Simulation summary

Within GGA-PBE, CaZrGeO5 [P-1] is found to have a mean atomic volume of 13.7 A^3/atom.

RbMoI6 [P21/m] was studied in r²SCAN+rVV10, where its calculated band gap equals 1.72 eV.

Within HSE06 with spin-orbit coupling, 2H-MoTe2 [P63/mmc] is found to have a calculated band gap of 1.15 eV. Experimentally, MoTe2 (P63/mmc) has a band gap of 1.0 eV (single crystal, resistivity versus temperature).

Within HSEsol, cotunnite-type strontium dihydride [Pnma] is found to have a calculated band gap of 3.94 eV.

BiTeI (bismuth tellurium iodide) [R3m] was studied in HSE06, where its calculated lowest direct bandgap equals 1.76 eV. Experiment gives BiTeI (P-3m1) a band gap of 0.38 eV.

Cs2ThBr6 [Fm-3m] was studied in r²SCAN, where its r2SCAN high-frequency relative permittivity equals 3.10.

K2CuCl2F2 [Cmce] was studied in r²SCAN+rVV10, where its ρ equals 3.06 g cm⁻³, its formation energy with respect to competing phases equals -17 meV per atom and its crystal binding energy relative to isolated atoms equals 3.65 eV atom⁻¹.

Within PBEsol+DMFT at 600 K, MnTi3O6 [P1] (double counting: following, kelvin: 600) is found to have a share of the density of states projected onto magnetic ions at the poorer edge of that gap of 75 %.

Within r²SCAN, CdSn2 [P6/mmm] is found to have a ρ of 7.27 g cm⁻³, a formation energy with respect to competing phases of 138 meV per atom, a crystal binding energy relative to isolated atoms of 2.39 eV atom⁻¹ and a N(EF) of 0.52 per eV per atom.

KTcO(PO4) [Cm] was studied in r²SCAN, where its max. atomic moment equals 1.10 μB, its saturation magnetisation μ_0M_s equals 0.00 T and its energy of the lowest non-ferromagnetic order relative to the ferromagnetic state equals -124 meV per magnetic atom.

Li2MgS2 [Pna21] was studied in r²SCAN, where its ρ equals 1.89 g cm⁻³, its formation energy with respect to competing phases equals 104 meV per atom and its crystal binding energy relative to isolated atoms equals 3.63 eV atom⁻¹.

Y3SiTe6 [P-1] was studied in r²SCAN+rVV10, where its magnetic moment per atom equals 0.00 Bohr magnetons per atom.

PrRh2As2 [P4/nmm] was studied in r²SCAN (remark: 4f moments left out), where its magnetic moment per atom equals 0.00 Bohr magnetons per atom.

Na5LiO2S [P4/mmm] was studied in r²SCANh, where its calculated lowest direct bandgap equals 2.68 eV, its ρ equals 1.89 g cm⁻³ and its formation energy with respect to competing phases equals 51 meV per atom.

MgCl2 (anhydrous magnesium chloride) [Pnma] was studied in vdW-DF-cx, where its ρ equals 2.39 g cm⁻³ and its formation energy with respect to competing phases equals 12 meV per atom. Measurements on MgCl2 (rhombohedral, R-3m) find a density of 2.32 g/cm³.

ZrRuB [P-62m] was studied in r²SCAN, where its bulk elastic modulus equals 236 GPa.